DFT results

romarchite (tin monoxide), H-Na pair (H$_\text{i}$–Na$_\text{Sn}$), charge state 0; r²SCAN; Bader charge of one Sn atom 4.3 Å from the defect center 1.32 e; 2-atom average of the Sn net atomic charge (Bader) at 4.6 Å from the defect center 1.31 e; Bader charge of one O atom 4.6 Å from the defect center -1.32 e
niobium nitride (space group P$\bar{6}$m2), vacancy-mediated Sn diffusion, replacing nitrogen, with a nitrogen-site vacancy as its partner; r²SCAN; Bader charge on Sn at the saddle point -0.20 e; m_Sn at the TS 0.02 μ_B; saddle-point relaxation volume 22.6 Å^3; shortest Sn-N interatomic distance at the saddle point 2.20 Å; shortest Sn-Nb interatomic distance at the saddle point 2.41 Å
rhodium (space group Fm$\bar{3}$m), cleavage along a (111) plane doped with Sn at Rh sites, 1 Sn per 4 primitive in-plane unit cells (planar density 4.0 × 10¹⁴ cm⁻²), electrically neutral cell, fracture plane between layers 2.19 Å apart, Sn inside the crystal before fracture; r²SCAN; Sn Bader charge 0.97 e; shortest tin-rhodium distance 2.687 Å; out-of-plane expansion at the sheet 0.14 Å
tantalum hemicarbide (space group P$\bar{3}$m1), Sn interstitial migration; r²SCAN; Bader charge on Sn at the saddle point -0.93 e; m_Sn at the TS 0 μ_B; saddle-point relaxation volume 28.7 Å^3; shortest Sn-Ta interatomic distance at the saddle point 2.42 Å; shortest Sn-C interatomic distance at the saddle point 3.13 Å
NbSi2 (space group P6222), Sn migration by the vacancy mechanism, on Si's site, paired with a vacancy of Si; r²SCAN; tin Bader net charge in the minimum-energy state -0.11 e; magnetic moment of Sn in the lowest-energy state 0 μ_B; defect relaxation volume in the ground state 7.5 Å^3; minimum Sn-Nb distance in the ground state 2.67 Å; minimum Sn-Si distance in the ground state 2.71 Å